DFT results

DFT-r2SCAN gives Al4Mo2Sc (#139) a C33 of 326.5 GPa, a C44 of 80.55 GPa, a Poisson's ratio from the Hill-averaged bulk and shear moduli of 0.232, an isotropic aggregate V_P of 7.399 km s⁻¹, a transverse sound velocity v_t of the polycrystalline aggregate of 4.369 km s⁻¹ and a θ_D from elastic constants of 566.1 K.
DFT (LDA) predicts that B substituting for N in V4In2CN (P-3m1) (1 in 4) has a DOS near E_F (about ±0.4 eV) of 0.752 states/eV per atom.
PET-OMAD-S+D3(BJ) (machine-learned potential) predicts that a sheet of Li2PdI6 (P-31m) (2 layers) has a cleaving energy of 0.40 J/m^2.
r²SCAN+rVV10+SOC predicts that a neutral silicon-on-germanium antisite defect (Si_Ge) (site 1 of 4) in GeSiC (#1) (48-atom cell) has a DOS near E_F (about ±0.4 eV) of 0.134 states/eV per atom.
DFT-HSE06 gives AgZr5 (#123) a DOS near E_F (about ±0.4 eV) of 0.859 states/eV per atom.
DFT-HSE06 gives tungsten at the iridium position (W_Ir) in A15 IrNb3 (1 in 8) (remark: doubtful) a substitution energy of 2.07 eV.
DFT-PBEsol gives copper at the tin position (Cu_Sn) in HgSn2PbTe4 (#47) (1 in 8) a DOS near E_F (about ±0.4 eV) of 0.345 states/eV per atom.
DFT-PBEsol predicts that lead at the silicon position (Pb_Si) in PdRuGeSi (#31) (1 in 8) has a substitution energy of 2.45 eV.
HSEsol predicts that the (001) surface of GaMoO4F (P4/nmm) (8.0 Å film) has an E_vac − E_CBM of 4.65 eV.
DFT-PBEsol predicts that ordered Hf0.5Zr0.5O2 (#31) has a mean atomic volume of 9.8 Å^3/atom.
DFT-PBEsol gives a (11-20) slab of CrCuS2 (#160) (6.9 Å film) a net spin moment of 0.75 μB per atom.
DFT-HSE06 gives Ti3TaAl4 (C2/m) a DOS near E_F (about ±0.4 eV) of 0.506 states/eV per atom.
optB86b-vdW gives Ca3Li4Si2N6 (#12) a calculated max. energy gap near E_F of 2.324 eV and a calculated energy separation between the highest filled and lowest empty states of 2.324 eV.
BEEF-vdW predicts that RhTaO4 (P2/c) has a hole conductivity effective mass (directional harmonic mean) of 1.612 m0.
rev-vdW-DF2 predicts that a (11-20) slab of B2PSb (#160) (8.6 Å film) has a calculated E_g of 0.28 eV.
r²SCAN+SOC predicts that arsenic at the silicon position (As_Si) (site 5 of 5) in Ni2PtCoSi5 (#156) (1 in 20) has a DOS near E_F (about ±0.4 eV) of 0.365 states/eV per atom.